Computed values

* AlBr3 (P21/c): vdW-DF-cx lattice constant a 7.446 Å, lattice constant b 7.052 Å, unit cell dimension c 10.199 Å, unit cell parameter beta 96.56 degrees